Computed values

NiCu₃ (space group Pmm2), lattice fixed to that of AuCu₃; AM05; density of electronic states g(E) within roughly 0.2 eV on either side of the Fermi level: 0.641 states/eV per atom; average v_F: 3.972 10⁵ m/s
MgGa₂Te₄ (space group I422), at p = 2 GPa; DFT-PBEsol; density of electronic states g(E) within roughly 0.2 eV on either side of the Fermi level: 0.103 states/eV per atom
Y₂Fe₂In (space group Cmmm), (010) plane strained biaxially by +1.6%; DFT (r2SCAN); density of electronic states g(E) within roughly 0.2 eV on either side of the Fermi level: 0.791 states/eV per atom; E(ε) − E(0): 4.630 meV/atom; mean biaxial stress (tension positive): 2.215 GPa
LaPdGeN (space group P4/nmm); vdW-DF3-opt2; density of electronic states g(E) within roughly 0.2 eV on either side of the Fermi level: 0.394 states/eV per atom
MnNi₇ (space group Cmmm); DFT-PBEsol; density of electronic states g(E) within roughly 0.2 eV on either side of the Fermi level: 1.397 states/eV per atom; spin polarization near the Fermi level: -45.35 %; max. atomic spin moment m_s: 3.088 μ_B; MCA energy (positive for easy-axis anisotropy): -0.012 meV/atom; magneto-crystalline anisotropy energy (MAE) per volume (positive values favour an easy axis): -0.183 MJ/m³; local orbital moment on the most magnetic species: 0.011 μ_B
YbPd₅Al₂ (space group I4/mmm); MVS (remark: doubtful); density of electronic states g(E) within roughly 0.2 eV on either side of the Fermi level: 0.335 states/eV per atom
Co₄Pt₃Mn₂ (space group C2/m), (001) plane strained biaxially by -2.4%; DFT-PBEsol; density of electronic states g(E) within roughly 0.2 eV on either side of the Fermi level: 1.443 states/eV per atom; spin polarization near the Fermi level: -4.35 %; max. atomic spin moment m_s: 2.741 μ_B; E(ε) − E(0): 10.69 meV/atom; mean biaxial stress (tension positive): -5.950 GPa
rhodplumsite (Rh₃Pb₂S₂), (0001) plane strained biaxially by +0.8%; TPSS; density of electronic states g(E) within roughly 0.2 eV on either side of the Fermi level: 0.572 states/eV per atom